DFT results

β-Ga2O3 [#12], K incorporated on the Ga sublattice, charge +2, spin 2, on the Ga site with 4 O at a mean 1.84 Å, about C1 symmetry, nucleus: Ga with 6 O at 1.87 to 2.10 Å, 5.03 Å from the atom with the most spin
functional: HSE06
remark: a lower, rearranged state exists; the ground state is unsure; the isotropic part lacks core polarization
smallest-magnitude principal value of the ⁶⁹Ga hyperfine tensor: -23.5 MHz
middle principal value of A(⁶⁹Ga) by magnitude: -24.0 MHz
gallium-69 hyperfine parameter along the principal axis of strongest coupling: -25.2 MHz